When a fully strained (unrelaxed in-plane) epitaxial Os layer on Ag(111) is calculated with r²SCAN+rVV10, the biaxial coherency strain relative to the film's own unstrained hexagonal close-packed (0001) plane (positive in tension) is 5.6 %.